layered hexagonal (held flat) GaN with Ca on 33.3% of the cation sites and Ta on 16.7% of the cation sites, stress-free, one quasi-random Ga24Ca16Ta8N48 cell
functional: DFT (PBEsol)
remark: the same calculation in HSE06 missed its lab check
calculated band gap (counting any defect levels): 1.37 eV

cation-codoped polar orthorhombic ZrO₂ containing Sc (12.5% of cation sites) and Ta (12.5% of cation sites), zero pressure, one Zr₂₄Sc₄Ta₄O₆₄ SQS
functional: HSE06 on r²SCAN+rVV10 geometries
remark: not checked against measurements
calculated band gap (counting any defect levels): 5.16 eV

Ba-alloyed SrTiO₃ perovskite with 4 Ba on the Sr sublattice per 8 formula units, one quasi-random cell, (110) film at +2% biaxial strain, space group Cc
functional: DFT (PBEsol)
remark: not checked against measurements; for one orientation of the dopants
calculated band gap: 2.23 eV

Al₀.₈₃Sc₀.₁₇N in the flat-layer P6_3/mmc-type hexagonal structure (planarity imposed), 8.33% of cation sites occupied by Lu, zero pressure, one Al₃₆Sc₈Lu₄N₄₈ SQS
functional: DFT (PBEsol)
remark: the same calculation in HSE06 missed its lab check
calculated band gap (counting any defect levels): 1.79 eV

rock salt AlN with Mg on 2.08% of the cation sites and O on 2.08% of the anion sites, stress-free, one quasi-random Al47MgN47O cell
functional: DFT (PBEsol)
remark: the same calculation in HSE06 missed its lab check
calculated band gap (counting any defect levels): 4.43 eV

anatase-type TiO₂ doped with 1 Ti-site Sc and 1 O-site F per 16 formula units, Pmm2 symmetry, lowest in energy of the configurations tested, relaxed at zero stress
functional: DFT (PBEsol)
remark: not checked against measurements
calculated band gap: 2.18 eV

antipolar orthorhombic (Pbca) Hf₀.₅Zr₀.₅O₂ doped with 3.12 cat.% Ca, charge-compensated by oxygen vacancies on 1.56% of the O sites, on a (111) polar-phase template at +3% epitaxial strain, in its own energetically favored orientation, one Zr₁₆Hf₁₅CaO₆₃ quasirandom configuration
functional: HSE06 on r²SCAN+rVV10 geometries
remark: not checked against measurements
calculated band gap (counting any defect levels): 5.39 eV

non-polar orthorhombic (Pbcn) Hf0.5Zr0.5O2, clamped to the polar phase's (001) plane at 0% biaxial strain, in its own lowest orientation, one quasi-random Hf16Zr16O64 cell
functional: r²SCAN+rVV10
remark: not checked against measurements
calculated band gap: 5.04 eV

NaCl-type MgO with 8 Be substituted for Mg per 16 formula units, energetically preferred among sampled configurations, mechanically free, P1 structure
functional: DFT (PBEsol)
remark: not checked against measurements; the rock-salt cell is probably only metastable; the rock-salt cell is far from its ideal form
calculated band gap: 4.24 eV

the 180° domain wall on (31-40) in wurtzite ZnO, an IDB* with a kink every 3½ cells, whose step moves those kinks, at -1% biaxial strain across the polar axis
functional: HSE06 on r²SCAN+rVV10 geometries
remark: not checked against measurements; small changes of the gap are unreliable
calculated band gap (of a single domain, on the supercell's k-mesh): 2.52 eV
calculated band gap (with the walls, on the supercell's k-mesh): 2.52 eV
valence band edge relative to a single domain's: 0.03 eV
conduction band edge relative to a single domain's: 0.03 eV

BaTiO₃ (perovskite) with vacancy concentrations of 1/8 V_Ti and 2/8 V_O per formula unit, lowest-energy config. found, stress = 0, SG Cm
functional: HSE06 on r²SCAN+rVV10 geometries
remark: not checked against measurements
calculated band gap: 3.56 eV

layered hexagonal phase of GaN containing calcium at 4.17% and titanium at 4.17% of the cation sites, constrained to stay flat, zero pressure, one Ga₄₄Ca₂Ti₂N₄₈ SQS
functional: DFT-LDA
remark: the same calculation in HSE06 missed its lab check
calculated band gap (counting any defect levels): 1.70 eV

cation-codoped polar orthorhombic HfO₂ containing La (12.5% of cation sites) and Ta (12.5% of cation sites), mechanically free, single SQS configuration Hf₂₄La₄Ta₄O₆₄, uniform polarization flip, spacer layers turn polar and polar layers turn into spacers
functional: HSE06 on r²SCAN+rVV10 geometries
remark: the polar phase is strongly distorted
calculated band gap (at the transition state): 5.66 eV

an antiparallel bilayer of SnS2 in AbC AcB stacking, at +4% biaxial strain, sites lettered from the bottom, anions in capitals
functional: HSE06 on r²SCAN+rVV10 geometries
remark: not checked against measurements
calculated band gap: 2.22 eV

perovskite SrTiO3 with 1 Mg for Ti and 2 La for Sr in 8 formula units, lowest arrangement found, stress-free, space group P1
functional: HSE06 on r²SCAN+rVV10 geometries
remark: not checked against measurements
calculated band gap: 3.64 eV

wz-Zn₀.₆₇Mg₀.₃₃O with Ce and compensating vacancies on 4.17% and 4.17% of the cation lattice sites, respectively, zero pressure, one Zn₂₈Mg₁₆Ce₂O₄₈ SQS
functional: r²SCAN+rVV10
remark: the same calculation in HSE06 missed its lab check
calculated band gap (counting any defect levels): 1.64 eV